DFT results

According to N12, K₆OTe₂ in Fm3̄m has an E_form of -0.89 eV atom⁻¹. According to r2SCAN+rVV10, ZrMoSe₄ in C2/m has an E_form of -0.98 eV atom⁻¹.